Compound; Space group; Case; Method; Remark; Result
ZnSe; -; Cr_Zn center; DD-RSH-CAM; this method missed its lab check on levels; "0–0 transition energy for electron capture starting from charge state +1 2.67 eV; Franck–Condon shift for electron capture at charge +1 0.43 eV; average phonon energy for electron capture in charge state +1 25 meV; HR factor S, lower limit (e⁻ capture, charge state +1) 17.1; classical electron capture barrier ΔE_b (initial charge +1) 2.96 eV; emission peak energy for radiative electron capture in charge state +1 2.24 eV"
2H-MoS2; -; N_i center; r²SCAN+rVV10 with HSE06 band edges; a lower state may be missing; "0–0 transition energy for electron capture starting from charge state 0 0.81 eV; Franck–Condon shift for electron capture at charge 0 0.11 eV; average phonon energy for electron capture in charge state 0 30 meV; HR factor S, lower limit (e⁻ capture, charge state 0) 3.6; classical electron capture barrier ΔE_b (initial charge 0) 1.13 eV; full width at half maximum of the emission band at 300 K for electron capture at charge 0 0.19 eV"
zincblende SiC; -; K_C center; DFT-HSE06; a less sure level; "zero-phonon transition energy for hole capture by the q = +2 defect 1.33 eV; relaxation energy for hole capture in charge state +2 0.21 eV; mean energy of the phonons coupled to hole capture by a centre of charge +2 79 meV; lower bound on the HR factor for hole capture at charge +2 2.6; classical barrier ΔE_b for non-radiative hole capture in the +2 charge state 1.53 eV; PL peak position for radiative hole capture by the +2 charge state 1.12 eV"
monoclinic HfO2; #14; W_i center; r²SCAN with HSE06 band edges; "a lower state may be missing; an unsure finite-size correction"; "zero-phonon transition energy for hole capture by the q = +2 defect 3.03 eV; relaxation energy for hole capture in charge state +2 0.86 eV; mean energy of the phonons coupled to hole capture by a centre of charge +2 59 meV; lower bound on the HR factor for hole capture at charge +2 14.6; classical barrier ΔE_b for non-radiative hole capture in the +2 charge state 1.36 eV; emission FWHM at 300 K for hole capture in charge state +2 0.59 eV"
β-Si3N4; -; Ti_i center; r²SCAN with HSE06 band edges; a lower state may be missing; "0–0 transition energy for electron capture starting from charge state +2 3.08 eV; Franck–Condon shift for electron capture at charge +2 0.46 eV; average phonon energy for electron capture in charge state +2 91 meV; HR factor S, lower limit (e⁻ capture, charge state +2) 5.1; classical electron capture barrier ΔE_b (initial charge +2) 3.71 eV; full width at half maximum of the emission band at 300 K for electron capture at charge +2 0.50 eV"
InAl7N8; #8; Mg_In center, alloy with ordered site occupancies; DFT-HSE06; not checked against measurements; "0–0 transition energy for electron capture starting from charge state 0 3.90 eV; Franck–Condon shift for electron capture at charge 0 0.76 eV; average phonon energy for electron capture in charge state 0 72 meV; HR factor S, lower limit (e⁻ capture, charge state 0) 10.6; classical electron capture barrier ΔE_b (initial charge 0) 3.25 eV; emission peak energy for radiative electron capture in charge state 0 3.14 eV"
γ-InSe; -; H_i center; r²SCAN+rVV10 with HSE06 band edges; a lower state may be missing; 0–0 transition energy for electron capture starting from charge state 0 0.80 eV
GaN; -; Cr_i center; DD-RSH-CAM; "a lower state may be missing; this method missed its lab check on levels"; "0–0 transition energy for electron capture starting from charge state +3 2.05 eV; Franck–Condon shift for electron capture at charge +3 0.80 eV; average phonon energy for electron capture in charge state +3 77 meV; HR factor S, lower limit (e⁻ capture, charge state +3) 10.4; classical electron capture barrier ΔE_b (initial charge +3) 0.49 eV; emission peak energy for radiative electron capture in charge state +3 1.25 eV"